Q: What does PBEsol on HSE06 geometries give for an O vacancy (charge 0; 0.9 Å into the amorphous HfO2 from the SiO2/HfO2 interface nearest the channel's upper face; nearest its centre are Hf at 1.9 Å, Hf at 2.1 Å and Hf at 2.1 Å) in a stack of HfO2/SiO2 on Si(110) (remark: atoms' shifts narrowly missed their lab check; one small model of the interface)?
A: The initial-state Hf 4f binding-energy shift caused by the defect (one atom 1.9 Å from the defect's centre) is 0.01 eV, the initial-state Hf 4f binding-energy shift caused by the defect (mean over 2 atoms 2.1 Å from the defect's centre) is -0.02 eV, the initial-state O 1s binding-energy shift caused by the defect (one atom 2.3 Å from the defect's centre) is 0.48 eV, the initial-state O 1s binding-energy shift caused by the defect (one atom 2.5 Å from the defect's centre) is 0.15 eV, the initial-state O 1s binding-energy shift caused by the defect (one atom 2.7 Å from the defect's centre) is 0.19 eV and the initial-state O 1s binding-energy shift caused by the defect (one atom 2.8 Å from the defect's centre) is 0.02 eV.

Q: What does PBEsol on HSE06+D3(BJ) geometries give for a Se vacancy with added 2 F (charge -2; 1.2 Å into the monolayer WSe2 from the interface; nearest its centre are F at 1.1 Å, F at 1.4 Å and W at 2.7 Å) in a stack of amorphous HfO2 on monolayer WSe2 (remark: atoms' shifts narrowly missed their lab check; one small model of the interface)?
A: The initial-state Hf 4f binding-energy shift caused by the defect (one atom 5.3 Å from the defect's centre) is -0.33 eV.

Task: estimate the PBEsol on HSE06 geometries result for an O vacancy (charge +1; spin moment 1 μB; 0.7 Å into the monoclinic HfO2 from the interface; nearest its centre are Hf at 1.9 Å, Hf at 1.9 Å and O at 2.3 Å) in a stack of monoclinic HfO2(001) on amorphous SiO2 (remark: atoms' shifts narrowly missed their lab check; one small model of the interface).
Answer: initial-state Hf 4f binding-energy shift caused by the defect (mean over 2 atoms 1.9 Å from the defect's centre) 0.79 eV, initial-state O 1s binding-energy shift caused by the defect (one atom 2.3 Å from the defect's centre) 0.89 eV, initial-state O 1s binding-energy shift caused by the defect (one atom 2.4 Å from the defect's centre) 0.59 eV, initial-state O 1s binding-energy shift caused by the defect (mean over 2 atoms 2.7 Å from the defect's centre, the 3rd highest in value of 3 sorts there) 0.42 eV, initial-state O 1s binding-energy shift caused by the defect (one atom 2.7 Å from the defect's centre, the 2nd highest in value of 3 sorts there) 0.47 eV and initial-state O 1s binding-energy shift caused by the defect (one atom 2.7 Å from the defect's centre, the highest in value of 3 sorts there) 0.60 eV

Q: What does PBEsol on HSE06 geometries give for N on O's site with added H (charge +5; spin moment 1 μB; 1.8 Å into the amorphous In3GaZn2O8 from the interface; nearest its centre are O at 1.7 Å, H at 1.8 Å and N at 1.8 Å) in a stack of a-HfO$_2$/a-In$_3$GaZn$_2$O$_8$ stack (remark: atoms' shifts narrowly missed their lab check; one small model of the interface; includes a wider rearrangement of the stack; atoms move off their sites)?
A: The initial-state Hf 4f binding-energy shift caused by the defect (one atom 2.6 Å from the defect's centre) is 0.67 eV, the initial-state O 1s binding-energy shift caused by the defect (one atom 3.1 Å from the defect's centre) is 2.57 eV, the initial-state O 1s binding-energy shift caused by the defect (one atom 3.2 Å from the defect's centre, the lower in value of 2 sorts there) is 0.99 eV, the initial-state O 1s binding-energy shift caused by the defect (one atom 3.2 Å from the defect's centre, the higher in value of 2 sorts there) is 1.11 eV, the initial-state Ga 2p binding-energy shift caused by the defect (one atom 3.5 Å from the defect's centre) is 0.96 eV and the initial-state In 3d binding-energy shift caused by the defect (one atom 3.6 Å from the defect's centre) is 0.98 eV.

Q: What does PBEsol on HSE06 geometries give for interstitial H (charge +1; 3.9 Å into the orthorhombic Hf0.5Zr0.5O2 from the interface; nearest its centre are H at 0.0 Å, O at 1.0 Å and O at 2.1 Å) in a stack of orthorhombic Hf$_{0.5}$Zr$_{0.5}$O$_2$(100) film on an amorphous SiO$_2$ substrate (remark: atoms' shifts narrowly missed their lab check; one small model of the interface; the alloy is an ordered stand-in)?
A: The initial-state Hf 4f binding-energy shift caused by the defect (one atom 2.5 Å from the defect's centre) is 0.20 eV, the initial-state O 1s binding-energy shift caused by the defect (mean over 2 atoms 2.6 Å from the defect's centre) is 0.18 eV, the initial-state Hf 4f binding-energy shift caused by the defect (mean over 2 atoms 2.7 Å from the defect's centre) is 0.17 eV, the initial-state Zr 3d binding-energy shift caused by the defect (one atom 2.8 Å from the defect's centre) is 0.19 eV, the initial-state Hf 4f binding-energy shift caused by the defect (one atom 2.8 Å from the defect's centre) is 0.19 eV and the initial-state O 1s binding-energy shift caused by the defect (one atom 2.9 Å from the defect's centre) is 0.11 eV.